Simulation summary

Calculations on the (001) HfTiO4 surface in #13 (film thickness 10.1 Å) with GGA-PBEsol yield a ⟨d_NN⟩ of 1.936 Å, a z_max − z_min of the slab's atomic positions of 8.543 Å and a smallest interatomic separation of 1.849 Å. Calculations on a two-dimensional crystal of Sn2S3Se in #8 (layer count 1) with r²SCAN+D3(BJ) yield a ⟨d_NN⟩ of 2.592 Å, a distance between the outermost atomic planes of 3.075 Å, a lattice parameter along the a axis of 3.700 Å and a unit-cell parameter b of 6.398 Å. With GGA-PBEsol, we obtain for the (010) Pb5SSe2Te2 surface in #160 (film thickness 8.8 Å) a ⟨d_NN⟩ of 2.857 Å, a z_max − z_min of the slab's atomic positions of 6.997 Å and a smallest interatomic separation of 2.734 Å. Calculations on the (100) Li3PS4 surface in #121 (film thickness 11.2 Å) with GGA-PBE yield a ⟨d_NN⟩ of 2.176 Å, a z_max − z_min of the slab's atomic positions of 10.81 Å and a smallest interatomic separation of 2.025 Å. With GGA-PBEsol, we obtain for the (11-20) MgCd2ZnS4 surface in #156 (film thickness 8.0 Å) a ⟨d_NN⟩ of 2.379 Å, a z_max − z_min of the slab's atomic positions of 6.587 Å and a smallest interatomic separation of 2.246 Å. Calculations on the (100) surface of ZnSiO3 in C2/m (17.8 Å film) with GGA-PBE yield a ⟨d_NN⟩ of 1.810 Å, a z_max − z_min of the slab's atomic positions of 17.10 Å and a smallest interatomic separation of 1.658 Å. With GGA-PBE, we obtain for the (11-20) Mg4SiGe surface in #166 (film thickness 4.5 Å) a ⟨d_NN⟩ of 2.697 Å, a z_max − z_min of the slab's atomic positions of 2.336 Å and a smallest interatomic separation of 2.689 Å. Calculations on the (100) AlSb surface in #119 (film thickness 16.3 Å) with GGA-PBEsol yield a ⟨d_NN⟩ of 2.794 Å, a z_max − z_min of the slab's atomic positions of 13.85 Å and a smallest interatomic separation of 2.764 Å. With GGA-PBEsol, we obtain for the (11-20) Hg2SSe surface in #156 (film thickness 4.3 Å) a ⟨d_NN⟩ of 2.477 Å, a z_max − z_min of the slab's atomic positions of 2.727 Å and a smallest interatomic separation of 2.438 Å. With GGA-PBEsol, we obtain for the (11-20) Mg2PCl surface in #187 (film thickness 4.5 Å) a ⟨d_NN⟩ of 2.516 Å, a z_max − z_min of the slab's atomic positions of 2.921 Å and a smallest interatomic separation of 2.459 Å. Calculations on the (010) surface of Co4HfZrSi4 in C2/m (5.5 Å film) with GGA-PBEsol yield a ⟨d_NN⟩ of 2.318 Å, a z_max − z_min of the slab's atomic positions of 4.027 Å and a smallest interatomic separation of 2.165 Å. With GGA-PBE, we obtain for the (11-20) InGaAl3As5 surface in #160 (film thickness 4.1 Å) a ⟨d_NN⟩ of 2.442 Å, a z_max − z_min of the slab's atomic positions of 2.922 Å and a smallest interatomic separation of 2.411 Å. Calculations on the (10-10) Zn6As3BrCl2 surface in #157 (film thickness 18.5 Å) with GGA-PBEsol yield a ⟨d_NN⟩ of 2.364 Å, a z_max − z_min of the slab's atomic positions of 17.23 Å and a smallest interatomic separation of 2.299 Å. Calculations on a two-dimensional crystal of Zr2V2S3Se5 with GGA-PBEsol yield a ⟨d_NN⟩ of 2.476 Å, a distance between the outermost atomic planes of 3.309 Å, a lattice parameter along the a axis of 3.462 Å, a unit-cell parameter b of 12.03 Å and a mean Zr–neighbor distance (6 nearest neighbors) of 2.580 Å. With r²SCAN+D3(BJ), we obtain for a two-dimensional crystal of TiSnSe2Te2 in #6 (2-layer stack) a ⟨d_NN⟩ of 2.664 Å, a distance between the outermost atomic planes of 9.932 Å and a mean interlayer distance of 6.522 Å. With GGA-PBEsol, we obtain for the (11-20) surface of NiCu in P-6m2 (6.2 Å film) a ⟨d_NN⟩ of 2.384 Å, a z_max − z_min of the slab's atomic positions of 4.899 Å and a smallest interatomic separation of 2.327 Å. Calculations on the (010) B33 ZrNi surface (film thickness 9.9 Å) with GGA-PBEsol yield a ⟨d_NN⟩ of 2.603 Å, a z_max − z_min of the slab's atomic positions of 7.534 Å and a smallest interatomic separation of 2.562 Å. Calculations on a two-dimensional crystal of SnSSe in #186 (3-layer stack) with PBE+D3(BJ) yield a ⟨d_NN⟩ of 2.644 Å, a distance between the outermost atomic planes of 15.02 Å and a mean interlayer distance of 5.972 Å. Calculations on the (0001) D019 Mg3Sn surface (film thickness 13.0 Å) with GGA-PBEsol yield a ⟨d_NN⟩ of 3.096 Å, a z_max − z_min of the slab's atomic positions of 10.34 Å and a smallest interatomic separation of 3.081 Å. With GGA-PBEsol, we obtain for a film with its surfaces parallel to the (10-11) planes of BaCd2Sb2 (roughly 7 angstroms thick, using the ordered phase's crystallographic axes, outermost barium atoms replaced by europium) a ⟨d_NN⟩ of 2.942 Å, a distance between the outermost atomic planes of 4.213 Å and a first-neighbor distance from a substitutional site to the film's host atoms of 3.290 Å. Calculations on a film with its surfaces parallel to the (100) planes of KMgBi (roughly 7 angstroms thick, using the ordered phase's crystallographic axes, outermost potassium atoms replaced by mercury) with GGA-PBEsol yield a ⟨d_NN⟩ of 3.055 Å, a distance between the outermost atomic planes of 5.003 Å and a first-neighbor distance from a substitutional site to the film's host atoms of 3.279 Å. With GGA-PBEsol, we obtain for the (100) Co3Pd surface in #44 (film thickness 6.4 Å) a ⟨d_NN⟩ of 2.387 Å, a z_max − z_min of the slab's atomic positions of 5.453 Å and a smallest interatomic separation of 2.328 Å. Calculations on the (001) surface of PdTe2 in Pa-3 (13.4 Å film) with GGA-PBE yield a ⟨d_NN⟩ of 2.738 Å, a z_max − z_min of the slab's atomic positions of 11.90 Å and a smallest interatomic separation of 2.724 Å. Calculations on the (110) Ti2N2O surface in #36 (film thickness 15.6 Å) with GGA-PBE (remark: doubtful: the cells may differ in a second way, such as a distortion that only some of them made, so their differences needn't come from the stated change) yield a ⟨d_NN⟩ of 1.869 Å, a z_max − z_min of the slab's atomic positions of 12.36 Å and a smallest interatomic separation of 1.796 Å. With GGA-PBEsol, we obtain for the (110) BiNbTe4 surface in #74 (film thickness 11.4 Å) a ⟨d_NN⟩ of 2.764 Å, a z_max − z_min of the slab's atomic positions of 9.113 Å and a smallest interatomic separation of 2.614 Å. Calculations on the (100) MoSiO4 surface in #65 (film thickness 9.5 Å) with GGA-PBEsol yield a ⟨d_NN⟩ of 1.819 Å, a z_max − z_min of the slab's atomic positions of 8.855 Å and a smallest interatomic separation of 1.670 Å. Calculations on the (11-20) CSi3 surface in #160 (film thickness 6.7 Å) with GGA-PBEsol yield a ⟨d_NN⟩ of 1.986 Å, a z_max − z_min of the slab's atomic positions of 6.454 Å and a smallest interatomic separation of 1.830 Å. With GGA-PBEsol, we obtain for the (100) TiCoSi surface in #62 (film thickness 12.1 Å) a ⟨d_NN⟩ of 2.328 Å, a z_max − z_min of the slab's atomic positions of 11.93 Å and a smallest interatomic separation of 2.172 Å. Calculations on the (010) surface of Zr3WRu2Si3 in Amm2 (11.8 Å film) with GGA-PBEsol yield a ⟨d_NN⟩ of 2.554 Å, a z_max − z_min of the slab's atomic positions of 10.40 Å and a smallest interatomic separation of 2.390 Å. Calculations on the (110) Fe2CoNi surface in #123 (film thickness 6.1 Å) with GGA-PBEsol yield a ⟨d_NN⟩ of 2.376 Å, a z_max − z_min of the slab's atomic positions of 4.123 Å and a smallest interatomic separation of 2.322 Å. Calculations on the (110) Sn3Si surface in #122 (film thickness 5.6 Å) with GGA-PBEsol yield a ⟨d_NN⟩ of 2.851 Å, a z_max − z_min of the slab's atomic positions of 3.557 Å and a smallest interatomic separation of 2.774 Å. With GGA-PBE, we obtain for the (110) TiSiO4 surface in #109 (film thickness 4.4 Å) a ⟨d_NN⟩ of 1.746 Å, a z_max − z_min of the slab's atomic positions of 4.045 Å and a smallest interatomic separation of 1.698 Å.